Calculated properties

rhombohedral gallium niobium bromide (GaNbBr6) in R-3, No. 148; HSE; calculated Eg: 0.81 eV
hexagonal Co4NiPd intermetallic in P-6, No. 174; r²SCAN; calculated Eg: 0.00 eV
Zr2Be3Zn in P63/mmc; r²SCAN; calculated Eg: 0.00 eV
cubic cesium vanadium bromide (CsVBr3) in Pm-3m, No. 221; r²SCAN+rVV10; calculated Eg: 2.02 eV
monoclinic Sr2AsI2 in C2/m, No. 12; HSE; calculated Eg: 1.59 eV
KPF6 in I4/m; r²SCAN0; calculated Eg: 11.10 eV
tetragonal barium manganese chloride (BaMnCl5) in P4/mmm, No. 123; r²SCAN+U; calculated Eg: 0.00 eV
K2CaZrSe4 in P2/c; HSE; calculated Eg: 2.37 eV
Fr3Ra2SbBr4 in R-3m; HSE; calculated Eg: 1.23 eV
ilmenite-type ZnSiO3 in R-3; DD-r²SCANH with spin-orbit coupling; calculated Eg: 7.52 eV
tetragonal LiSrCa intermetallic in I4mm, No. 107; r²SCAN; calculated Eg: 0.00 eV
h-BN in P63/mmc; HSE; calculated Eg: 5.52 eV; vs experiment: band gap = 6.4 eV (hexagonal, approximate)
Pb2ZnWO6 in R3; HSE; calculated Eg: 3.75 eV
orthorhombic strontium calcium cobalt hydride (SrCaCoH5) in Imm2, No. 44; HSE; calculated Eg: 1.06 eV
orthorhombic lithium titanium oxide (Li5Ti3O8) in F222, No. 22; r²SCAN; calculated Eg: 0.41 eV
orthorhombic AlP (aluminium phosphide) in Cmc21, No. 36; HSE; calculated Eg: 2.59 eV; vs experiment: AlP (F-43m): band gap = 2.45 eV (300 K, indirect)
HgSe in P4/nmm; GGA-PBE; calculated Eg: 0.00 eV; vs experiment: HgSe (F-43m): band gap = 0.0 eV (zero-gap material)
trigonal Ge2As2Te5 in P-3m1, No. 164; HSE; calculated Eg: 0.51 eV
LiNiVO4 in Imma; r²SCAN+U; calculated Eg: 2.98 eV
Te2Cl in C2/m; HSEsol; calculated Eg: 1.24 eV
tetragonal NbI4Br in I4, No. 79, start: r²SCAN; GW (G0W0 from r²SCAN); calculated Eg: 1.97 eV
Hg3Au2S4 in Pban; r²SCAN+rVV10; calculated Eg: 1.76 eV
Li5NdCu2 in Cmcm; r²SCAN (remark: 4f levels left out); calculated Eg: 0.00 eV
petedunnite (CaZnSi2O6) in C2/c, No. 15; GGA-PBE; calculated Eg: 4.09 eV